beta-N$_{4}$Si$_{3}$, substitutional rhenium on the silicon site, charge 0, spin 1/2, about Cs symmetry, nucleus: Si with 4 N at 1.69 to 1.74 Å, 3.03 Å from the atom with the most spin, mean of 2 alike by r2SCAN on HSE06 geometries (remark: the isotropic part lacks core polarization) -> ²⁹Si a$_{iso}$ 4.93 MHz, anisotropic part b of the silicon-29 hyperfine interaction (where A∥ = a + 2b) -0.70 MHz
4H-CSi, defect pair of substitutional chlorine on the carbon site and substitutional scandium on the silicon site, 4H polytype, charge -1, spin 1/2, on the hexagonal site of C and the quasi-cubic site of Si, about C1 symmetry, nucleus: Si with 3 C at 1.83 to 1.84 Å, 1 Cl at 2.38 Å and 3 Si at 2.63 to 2.64 Å, with the most spin by HSE06 (remark: the isotropic part lacks core polarization) -> ²⁹Si a$_{iso}$ -101 MHz, anisotropic part b of the silicon-29 hyperfine interaction (where A∥ = a + 2b) -44.3 MHz
zincblende GeSi, substitutional cobalt on the silicon site, an ordered alloy, charge -1, spin 1, about Cs symmetry, nucleus: Si with 4 Ge at 2.39 to 2.41 Å, 3.92 Å from the atom with the most spin, mean of 2 alike by PBEsol on HSE06 geometries (remark: the isotropic part lacks core polarization) -> ²⁹Si a$_{iso}$ -8.37 MHz, anisotropic part b of the silicon-29 hyperfine interaction (where A∥ = a + 2b) -1.07 MHz
diamond cubic Si (Fd-3m), Au on Si's site next to Se on Si's site, charge +1, spin 1, about C3v symmetry, nucleus: Si with 4 Si at 2.35 to 2.36 Å, 7.71 Å from the atom with the most spin, mean of 6 alike by r2SCAN on HSE06 geometries (remark: the ground state is unsure; the isotropic part lacks core polarization) -> ²⁹Si a$_{iso}$ -4.61 MHz, anisotropic part b of the silicon-29 hyperfine interaction (where A∥ = a + 2b) -1.13 MHz